DFT results

Formula & Space group & Case & Theory & Remark & Result \\
\hline
the sublimation Fe2(iPr-amd)4(s) → Fe2(iPr-amd)4(g) & - & molecular crystal, space group C2/c, 2 formula units per primitive cell & r2SCAN-D4//rev-vdW-DF2 & the same calculation in rev-vdW-DF2 missed its lab check on differences between like compounds & electronic energy change on sublimation (no vibrational terms) 148.6 kJ mol⁻¹; estimated sublimation enthalpy ΔH$_{sub}$ at 298 K (static ΔE$_{sub}$ − 2RT) 143.6 kJ mol⁻¹; ΔE$_{disp}$ (D4 part of the static sublimation energy) 112.0 kJ mol⁻¹ \\
reaction SiH3CH3* → CH3* + SiH3* on Ni/Si-terminated NiSi(111) precovered with 1.9 Me-amd per nm² & - & 1.54 nm² cell, Me-amd: N,N'-dimethylacetamidinate & optB88-vdW//rev-vdW-DF2 & the same calculation in rev-vdW-DF2 missed its lab check on clean surfaces' barriers; the layer rearranges into a higher form than its reference, and a lower one may exist; the barrier may be too high, as the path starts above the reactants' lowest state; the search may have missed a lower arrangement of the layer; only an estimate, as no saddle converged & activation barrier for the back reaction starting from separately adsorbed products 2.55 eV \\
InGaZnO4 & P2/m & Li on Zn's site next to Li on Zn's site, with its cations ordered, net spin 0 μB at charge 0 and 1 μB at charge -1, in a metastable form at charge -1 & DFT-r2SCAN & less sure for a partly filled level; one charge would lose its carrier to a band; from an extrapolated curve; such values missed their lab check & reorganisation energy λ for q = 0, starting at the q = -1 equilibrium geometry 1.99 eV; reorganisation energy λ for q = -1, starting at the q = 0 equilibrium geometry 3.99 eV \\
Ga-Zn-O in the amorphous phase (Ga:Zn at. ratio 1:2) & - & H on metal at an O vacancy holding two H (charge +2) & HSE06 on r2SCAN geometries & such values missed their lab check, which had only other elements; a learned potential made the glass; some sites include a lasting rearrangement of the glass & site-averaged ²H NMR quadrupolar coupling magnitude C_Q (7 sites) 0.060 MHz; min. absolute ²H QCC (C_Q, 7 sites) 0.032 MHz; ²H quadrupole coupling e²qQ/h (C_Q), largest magnitude among 7 sites 0.083 MHz; 1σ variation over 7 sites in the unsigned ²H NMR quadrupolar coupling C_Q 0.017 MHz \\
MoSSe/MoSSe bilayer (AbA BcB, bottom layer Se-Mo-S, top layer S-Mo-Se, both read upward) & - & -2% equibiaxial strain, bottom-up stacking notation, uppercase anions & rev-vdW-DF2 & not checked against measurements & dipole potential step (upper vacuum relative to lower vacuum) -70.3 mV; in-plane rigid-layer mode frequency 20.1 cm^-1; rigid-layer breathing mode frequency 33.2 cm^-1; VB splitting at K (top two bands) 72 meV; ΔV (electrostatic potential averaged over atomic sites, top layer − bottom layer) -68.1 mV \\
Ni diffusion along the coincidence interface of Rh(111) with Al-terminated α-Al2O3(0001) & - & matched at 3:1 surface cells, rotated by 30°, Al2O3 strained by -2.2% and -2.2% & DFT-r2SCAN & this method missed its lab check; an idealized interface; the cell's two interfaces act on each other across the thin layer & relative stability of substitutional Ni (energy above the lowest-energy Ni state there) 0.00 eV; energy of substitutional Ni paired with an Rh-site vacancy, relative to the lowest-energy Ni state there 1.00 eV; E(Ni interstitial or interstitialcy) − E(most stable Ni state there) 1.28 eV \\
alpha-Al$_2$O$_3$ & R$\bar{3}$c & pair made of Ca substituting for Al and Hf substituting for Al (CaAl–HfAl), charge +2, spin 1, about C1 symmetry, nucleus: Al with 6 O at 1.79 to 2.20 Å, 2.2 Å from the atom with the most spin & DFT-HSE06 & - & e²qQ/h of ²⁷Al -6.78 MHz; quadrupolar asymmetry parameter η$_Q$ 0.82; net spin within the atom's Voronoi cell -0.006 electrons; s contribution to the site's PAW-sphere spin magnetisation -0.003 electrons; p-projected spin magnetization within the atom's PAW sphere -0.004 electrons; d-projected spin magnetization within the atom's PAW sphere -0.001 electrons \\
P diffusion in bulk Cu & - & - & RPBE & the same calculation in r2SCAN missed its lab check & activation enthalpy of diffusion, including any defect formation enthalpy 1.29 eV \\
zinc-blende GaAs & - & pair made of N substituting for As and S substituting for As (NAs–SAs), charge +1, Cs symmetry, atom: the defect's S, with 4 Ga as neighbours & DFT-r2SCAN & the cell may be too small & largest eigenvalue of the on-site force-constant matrix (all other atoms held fixed) 7.10 eV/Å²; self-force constant along the middle principal axis with the rest of the lattice frozen 6.59 eV/Å²; smallest eigenvalue of the on-site force-constant matrix with all other atoms held fixed 4.54 eV/Å² \\
protolytic elimination of HBr from TaBr$_2$Cl$_3$ + HCl to form TaBrCl$_4$ in the gas phase & - & - & transition-state theory with Eckart tunneling on ωB97M-V//ωB97X-D3(BJ) & this method missed its lab check on rates & log10(k$_∞$/cm³ molecule⁻¹ s⁻¹) at 100 °C -16.4; log10(k$_∞$/cm³ molecule⁻¹ s⁻¹) at 200 °C -15.8; log10(k$_∞$/cm³ molecule⁻¹ s⁻¹) at 300 °C -15.3; log10(k$_∞$/cm³ molecule⁻¹ s⁻¹) at 400 °C -15.0 \\
low quartz (SiO$_2$) & - & pair made of Al substituting for Si and Na at an interstitial site (Al$_{\mathrm{Si}}$–Na$_{\mathrm{i}}$), charge-state-specific ground-state geometry & DFT-r2SCAN & one charge would lose its carrier to a band; not checked against measurements & (1+/0) charge transition level above the VBM -0.06 eV; pressure coefficient of the energy separation from the VBM up to the (+1/0) level 11 meV/GPa; pressure coefficient of the (+1/0) transition level relative to the conduction band, as depth below the CBM 82 meV/GPa \\
tetragonal GeO$_2$ & - & C substituting for O (CO) & DFT-HSE06 & the host's gap may be too narrow & (4+/2+) charge transition level above the VBM 1.86 eV; (4+/2+) charge transition level below the CBM 1.91 eV; (2+/0) charge transition level above the VBM 1.92 eV; (2+/0) charge transition level below the CBM 1.86 eV \\